First-principles data

With AM05, we obtain for Cd$_2$O$_6$SiSn (#146) ((10$\bar{1}$0) biaxial strain, ε = -3.6%) (remark: doubtful) a hole mass (harmonic mean over directions) of 1.886 m_e. With LDA, we obtain for Se$_8$SnTi$_3$ (#81) a hole mass (harmonic mean over directions) of 1.158 m_e. With PBE+D3(BJ), we obtain for AlAs$_6$B$_5$ (#187) a hole mass (harmonic mean over directions) of 0.427 m_e. With mBJ, we obtain for Co$_2$O$_7$SiW (#8) (remark: doubtful) a hole mass (harmonic mean over directions) of 6.155 m_e.